DFT results

GeSiAs2O (Cc, no. 9), ε_biax = -3.6% in the (100) plane, all other strains zero by PET-MAD-S 1.6 (machine-learned potential) -> energy relative to the unstrained cell 10.60 meV/atom, mean in-plane stress, positive in tension -2.481 GPa
SiC (P6_3mc, no. 186), ε_biax = +1.6% in the (0001) plane, all other strains zero by PET-OMAD-S (machine-learned potential) -> energy relative to the unstrained cell 9.304 meV/atom, mean in-plane stress, positive in tension 8.704 GPa
Mg4CaBaAs4 (P2/m, no. 10), ε_biax = -2.4% in the (001) plane, all other strains zero by PET-OMAD-S (machine-learned potential) -> energy relative to the unstrained cell 10.82 meV/atom, mean in-plane stress, positive in tension -3.082 GPa
WTiO5 (Amm2, no. 38), (001) in-plane biaxial strain of +1.2% by PET-OMAD-S (machine-learned potential) -> energy relative to the unstrained cell 5.880 meV/atom, mean in-plane stress, positive in tension 5.902 GPa
Ti3GeO8 (P3m1, no. 156), ε_biax = +2% in the (11-20) plane, all other strains zero by GFN1-xTB (tight binding) -> energy relative to the unstrained cell 8.246 meV/atom, mean in-plane stress, positive in tension 3.027 GPa
RbCsO (F-43m, no. 216), (001) in-plane biaxial strain of -1% by r²SCAN -> energy relative to the unstrained cell 1.444 meV/atom, mean in-plane stress, positive in tension -0.733 GPa
TiSiN (I4_1md, no. 109), (001) in-plane biaxial strain of +0.8% by MACE-MPA-0 (machine-learned potential) -> energy relative to the unstrained cell 0.796 meV/atom, mean in-plane stress, positive in tension 1.357 GPa
Ag2Cu3 (R-3m), +3.38% shear strain between [1-100] and [0001] by EAM (force field) -> energy relative to the unstrained cell 1.548 meV/atom, shear stress 0.998 GPa